We ran rev-vdW-DF2//r²SCAN+rVV10 on the reaction O-[C5H13O2Si]* + Hf(OtBu)4 → O-Hf(OtBu)3* + [C5H13O2Si]OtBu (Hf(OtBu)4 = tetrakis(tert-butoxo)hafnium) at a full inhibitor layer of trimethoxy(propyl)silane (bound by Si(nPr)(OMe)3 + H* → SiC5H13O2* + CH4O; 2.8 per nm²), less one molecule per cell, on non-crystalline SiO$_2$ with 4.1 surface OH groups per square nanometer (slab cell with a surface area of 1.45 nm²) (remark: not checked against measurements; one patch of a glass that a learned potential made; the separated products may be too high; the slab has a lower form) and found that its energy of the separated products relative to the separated reactants is -0.32 eV.
When Ir–C$_2$H$_4$ bond cleavage in adsorbed Ir(C$_2$H$_4$) to give adsorbed fragments on Si-terminated IrSi(011) (lattice constants b < a < c) is calculated with optB88-vdW//rev-vdW-DF2 (remark: this method puts whole depositions too far uphill), the reaction energy E$_{rxn}$, non-interacting separate adsorbates is 0.62 eV.
When decomposition of adsorbed CCC to adsorbed C2 and adsorbed atomic carbon on Al-terminated Al$_3$Ti(110) is calculated with r²SCAN+rVV10//rev-vdW-DF2 (remark: not checked against measurements), the reaction energy E$_{rxn}$, non-interacting separate adsorbates is 1.74 eV.
When the reaction Sc(CH3NC(CH3)NCH2)* → Sc* + CH3NC(CH3)NCH2* on Al/Sc-terminated Al3Sc(111) is calculated with r²SCAN+rVV10//rev-vdW-DF2 (remark: this method puts whole depositions too far uphill), the reaction energy E$_{rxn}$, non-interacting separate adsorbates is 0.89 eV.
We ran optB88-vdW//rev-vdW-DF2 on the reaction Si(CH3)2(OH)* → Si(CH3)(OH)* + CH3* on W(110) (remark: not checked against measurements) and found that its reaction energy E$_{rxn}$, non-interacting separate adsorbates is -0.29 eV.
When the splitting of surface-bound SiHF into adsorbed SiH and one fluorine adatom on the silicon-terminated (111) face of C54-structure TiSi$_2$ precovered with 17.6 extra silicon atoms per square nanometer (lateral cell area: 1.36 nm²) is calculated with r²SCAN+rVV10//rev-vdW-DF2 (remark: not checked against measurements; the surface itself rearranges; the layer rearranges into a lower form than its reference; an adsorbed state may be short-lived; the layer has a lower arrangement that the search missed; the search may have missed a lower arrangement of the layer), the reaction energy E$_{rxn}$, non-interacting separate adsorbates is 0.08 eV.
We ran RPBE//rev-vdW-DF2 on the reaction RuO(Me-amd)* → Ru(Me-amd)* + O* on Ru(0001) (Me-amd: N,N'-dimethylacetamidinate) (remark: this method puts whole depositions too far uphill) and found that its reaction energy E$_{rxn}$, non-interacting separate adsorbates is -0.32 eV.
When the reaction Ir(CH2CHCH2)3* + O* → Ir(CH2CHCH2)2(CH2CHCH)* + OH* on Ir(111) is calculated with r²SCAN+rVV10//rev-vdW-DF2 (remark: this method puts whole depositions too far uphill), the reaction energy E$_{rxn}$, non-interacting separate adsorbates is -2.82 eV.
We ran optB88-vdW//rev-vdW-DF2 on *CH$_3$C(CH$_2$)CH$_3$ → *CH$_3$C(CH$_2$)CH$_2$ + *H on t-WSi$_2$(112) (tetragonal phase, Si-terminated) (remark: not checked against measurements) and found that its reaction energy E$_{rxn}$, non-interacting separate adsorbates is -0.36 eV.
When decomposition of surface-bound RuCl4 to RuCl3* and Cl* on Ru/Si-terminated CsCl-type RuSi (110) is calculated with rev-vdW-DF2 (remark: this method puts whole depositions too far uphill), the reaction energy E$_{rxn}$, non-interacting separate adsorbates is 0.02 eV.
When the reaction N-H* + MoCl5 → N-MoCl4* + HCl at a full inhibitor layer of butylamine (bound by BuNH2 → C4H11N*; 1.7 per nm²), less one molecule per cell, on amorphous Si$_3$N$_4$ surface with 4.3 NH$_2$ nm⁻² and 4.3 NH nm⁻² (slab cell with a surface area of 1.16 nm²) is calculated with HSE06-D3(BJ)//r²SCAN+rVV10 (remark: not checked against measurements; its edge-sharing tetrahedra may be unusually reactive; its electronic state is in doubt; one patch of a glass that a learned potential made; the separated products may be too high; the slab has a lower form), the energy of the separated products relative to the separated reactants is -0.83 eV.
We ran optB88-vdW//rev-vdW-DF2 on surface decomposition of Al(CH$_2$CHCH$_2$)* to Al* + CH$_2$CHCH$_2$* on the mixed Al/Ni termination of NiAl(110) (remark: this method puts whole depositions too far uphill) and found that its reaction energy E$_{rxn}$, non-interacting separate adsorbates is 0.81 eV.
We ran RPBE//rev-vdW-DF2 on the reaction MoCp2* → Mo(Cp)* + (Cp)* on Mo/N-terminated β-Mo2N(001) (remark: this method puts whole depositions too far uphill) and found that its reaction energy E$_{rxn}$, non-interacting separate adsorbates is -0.25 eV.
We ran ωB97M-V//r²SCAN+rVV10 on the etch step (*Ge)(*Si)(*SiH)SiH + F2(g) → (*Ge)(*SiH)SiHF + *SiF (F2 breaking the Si-Si back bond; Ge in place of one of the site's Si neighbours) on (2×1)-reconstructed Si(100) carrying one H on every dimer atom (A = 1.18 nm² per surface cell) (remark: not checked against measurements) and found that its reaction energy ΔE$_r$ from the isolated reactants to the product is -7.07 eV.
When the reaction MoF6 → MoF5* + F* at a full inhibitor layer of bis(dimethylamino)dimethylsilane (bound by SiMe2(NMe2)2 + H* → SiC4H12N* + C2H7N; 1.8 per nm²) on non-crystalline Al$_2$O$_3$ with 7.2 surface OH groups per square nanometer (slab cell with a surface area of 1.11 nm²) is calculated with rev-vdW-DF2//r²SCAN+rVV10 (remark: not checked against measurements; in the adsorbed product the ligand only bridges to the surface; one patch of a glass that a learned potential made; other bonds change too; the slab has a lower form), the reaction energy with the products still adsorbed, referenced to the separated reactants is -1.93 eV.
When the reaction Ti(CH3CH(CH3)O)4(NH2)* → Ti(CH3CH(CH3)OH)(CH3CH(CH3)O)3(NH)* on N/Ti-terminated TiN(100) is calculated with RPBE//rev-vdW-DF2 (remark: this method puts whole depositions too far uphill), the reaction energy E$_{rxn}$, non-interacting separate adsorbates is 1.19 eV.